Compound  Space group  System  Theory  Remark  Result
RhNiCu4  P4/mmm  (110) surface, 5.4 Å film  DFT-PBEsol  -  surface energy 2.1 J/m2
Au₃In₄Sn₂  I4̄m2  -  DFT-r2SCAN  doubtful  density of states within about 0.2 eV of the Fermi level 0.302 states/eV per atom
Pd₃Au₃Ag  P6₃/m  -  DFT-PBEsol  -  lowest optical phonon at the zone centre (negative if imaginary) 61.50 cm⁻¹
Ti₄AuC₂Sb(112̄0)  P6̄m2  film 4.7 angstroms in thickness  DFT-PBEsol  -  density of states within about 0.2 eV of the Fermi level 0.672 states/eV per atom
PuOs₂Si₂(100)  I4/mmm  film 4.1 angstroms in thickness  TM  doubtful  calculated band gap 0.0 eV
Ca₂NH  R3̄m  neutral missing calcium atom, 28-atom host supercell  DFT (LDA)  -  net spin moment of the cell 2 μB; largest spin moment on one atom 0.338 μB
GaAl₂BN₄  I4̄  -  DFT-PBEsol  -  calculated widest gap near the Fermi level 2.994 eV; calculated gap between filled and empty levels 2.994 eV
Ti2OF5  Imm2  -  DFT-HSE06  doubtful: the cells may differ in a second way, such as a distortion that only some of them made, so their differences needn't come from the stated change  density of states within about 0.4 eV of the Fermi level 0.165 states/eV per atom; largest spin moment on one atom 0.380 μB
Ba5Al6  P-6m2  neutral Al-on-Ba antisite (14-fold site), 33-atom cell, Al-rich  DFT-HSE06  doubtful: it includes the strain energy of another functional's geometry  defect formation energy 1.2 eV
Zr₃TiAs₄(112̄0)  P3m1  film 3.7 angstroms in thickness  DFT (LDA)  -  density of states within about 0.2 eV of the Fermi level 0.587 states/eV per atom
LaCoGe₃  I4mm  tin substituting for germanium (5-fold site), on 1 of 15 sublattice sites  DFT-r2SCAN  -  substitution energy 0.6 eV
ZrTi3O8  P-4m2  neutral Ti vacancy (site 2 of 2), 48-atom cell  DSH  -  calculated widest gap near the Fermi level 2.839 eV; calculated gap between filled and empty levels 1.306 eV; net spin moment of the cell 4 μB; largest spin moment on one atom 1.290 μB
In₄GeS₃  I4/mmm  -  DFT-r2SCAN  -  density of states within about 0.2 eV of the Fermi level 0.250 states/eV per atom
Ba₂P₇I  P2₁/m  -  DFT-r2SCAN  -  calculated widest gap near the Fermi level 2.005 eV; calculated gap between filled and empty levels 2.005 eV
CuBSe2  Pna21  (010) surface, 7.3 Å film  DFT-PBEsol  -  ionization energy 5.0 eV
6R-TaSe₂  -  gold substituting for tantalum (site 1 of 2), on 1 of 8 sublattice sites  r²SCAN+D3(BJ)  -  substitution energy 3.5 eV
ZrNbTe₄  C2/m  -  rVV10  -  calculated band gap 0.0 eV
CrPd₂Ag  P4/mmm  -  HISS  doubtful: the run may have ended in a false, metastable or unconverged electronic or spin state  net moment 1.1 μB/atom
Pt3Pd13  Amm2  neutral He interstitial, 32-atom cell, Pd-rich  DFT-r2SCAN  -  defect formation energy 3.7 eV
Sc₅Au₄In(101)  P4/mmm  film 13.2 angstroms in thickness  HISS  -  calculated band gap 0.0 eV
Sc₃HfC₂S₂  P3m1  -  DFT-PBEsol  -  calculated band gap 0.0 eV
Na₂ZnSiSe₄(100)  I4̄  film 16.6 angstroms in thickness  DFT-PBEsol  -  surface energy 0.3 J/m2
SrAuAg₂  R3m  palladium substituting for silver (10-fold site), on 1 of 16 sublattice sites  DFT-r2SCAN  -  lattice constant a 4.701 Å; lattice constant c 15.36 Å; mean distance from the doped site to its 10 nearest neighbours 2.993 Å; change in volume per atom -0.456 %
La₂Zn₂AsSbO₂  P4mm  indium substituting for zinc, on 1 of 8 sublattice sites  DFT-PBEsol  doubtful  substitution energy 1.0 eV